Calculated properties

CH2CHCH2 adsorbed on Al-terminated θ-CuAl2(001) / rev-vdW-DF2 / closest C(ads)–Al(surf) contact 2.00 Å / max. C-H bond length (adsorbate) 1.11 Å / longest C-C bond length in the adsorbate 1.54 Å
C2H5 adsorbed on Al/Ni-terminated NiAl(110) / rev-vdW-DF2 / closest C(ads)–Al(surf) contact 2.04 Å / internal C-H bond length of the adsorbate 1.10 Å / C–C bond length in the adsorbate 1.53 Å
CH2NH2/RuAl(100) (Al-terminated) / rev-vdW-DF2 / closest C(ads)–Al(surf) contact 2.06 Å / closest N(ads)–Al(surf) contact 2.06 Å / internal C-H bond length of the adsorbate 1.10 Å / internal C-N bond length of the adsorbate 1.53 Å / internal N-H bond length of the adsorbate 1.03 Å
cyclo[CH2CH2CH2CHCH]/Al3Ta(110) adsorption system (Al-terminated surface) / rev-vdW-DF2 / closest C(ads)–Al(surf) contact 2.03 Å / longest C-C bond length in the adsorbate 1.57 Å
Al(C2H5)3Cl/Al3Ti(110) (Al-terminated) / rev-vdW-DF2 / closest C(ads)–Al(surf) contact 2.55 Å / closest Cl(ads)–Al(surf) contact 2.36 Å / max. Al-C bond length (adsorbate) 2.03 Å / longest C-C bond length in the adsorbate 1.54 Å / internal Al-Cl bond length of the adsorbate 2.40 Å